Calculated properties

| Formula | Space group | Case | Theory | Result |
|---|---|---|---|---|
| Mg2HgCdSe4 | I-4 | - | G0W0 from r2SCAN | theoretical G₀W₀ gap 2.50 eV |
| CaPt2Ge2 | P4/nmm | (112)-oriented surface | DFT-r2SCAN | work function Φ 4.12 eV |